Simulation summary

When a Hf atom (bonded to 6 O at 1.98 to 2.30 Å; 3.4 Å from the defect's centre; at the interface) at an O vacancy with added 2 H (charge +4; 0.7 Å into the amorphous HfO2 from the interface) in a stack of bilayer of a-HfO$_{2}$ on top of a-In$_{3}$GaZn$_{2}$O$_{8}$ is calculated with HSE06 (remark: one small model of the interface; includes a wider rearrangement of the stack; the passivant doesn't stay bonded at the defect), the ground-state IAO charge of Hf is 1.58 e.
We ran HSE06 on a Hf atom (bonded to 2 F at 1.93 to 2.08 Å and 5 O at 2.06 to 2.40 Å; bonded to the added F; 1.1 Å into the orthorhombic Hf0.5Zr0.5O2 from the interface) at an O vacancy with added 2 F (charge +1; spin moment 1 μB; at the interface) in a stack of orthorhombic Hf$_{0.5}$Zr$_{0.5}$O$_{2}$(100) film on an amorphous SiO$_{2}$ substrate (remark: one small model of the interface; the alloy is an ordered stand-in) and found that its ground-state IAO charge of Hf is 1.66 e.
We ran HSE06 on a Hf atom (bonded to 6 O at 2.06 to 2.42 Å; 2.1 Å from the defect's centre; 6.8 Å into the amorphous HfO2 from the interface) at an O vacancy (charge 0; 5.3 Å into the amorphous HfO2 from the interface) in a stack of HfO$_{2}$ film on the Si(001) substrate (remark: one small model of the interface) and found that its ground-state IAO charge of Hf is 1.41 e.
We ran HSE06 on a Hf atom (bonded to 6 O at 1.97 to 2.41 Å; 4.3 Å from the defect's centre; 0.7 Å into the amorphous SiO2 from the SiO2/Hf0.5Zr0.5O2 interface nearest the channel's lower face) at interstitial H (charge +1; 2.8 Å into the amorphous SiO2 from the SiO2/Hf0.5Zr0.5O2 interface nearest the channel's lower face) in a stack of Hf$_{0.5}$Zr$_{0.5}$O$_{2}$/SiO$_{2}$ gate stack on Si(001) (remark: one small model of the interface) and found that its ground-state IAO charge of Hf is 1.67 e.
We ran HSE06 on a Hf atom (bonded to 6 O at 2.07 to 2.26 Å and 1 Al at 3.10 Å; 2.1 Å from the defect's centre; 1.4 Å into the amorphous HfO2 from the interface) at an O vacancy (charge 0; 0.1 Å into the amorphous Al2O3 from the interface) in a stack of bilayer of a-HfO$_{2}$ on top of a-Al$_{2}$O$_{3}$ (remark: one small model of the interface; a lower structure may be missing) and found that its ground-state IAO charge of Hf is 1.45 e.
We ran HSE06 on a Hf atom (bonded to 6 O at 1.95 to 2.47 Å; 2.5 Å from the defect's centre; 0.6 Å into the amorphous HfO2 from the SiO2/HfO2 interface nearest the channel's upper face) at an O vacancy (charge 0; 1.6 Å into the amorphous HfO2 from the SiO2/HfO2 interface nearest the channel's upper face) in a stack of HfO$_{2}$/SiO$_{2}$ gate stack on Si(001) (remark: one small model of the interface; atoms move off their sites; the defect has rebonded away from its first site) and found that its ground-state IAO charge of Hf is 1.61 e.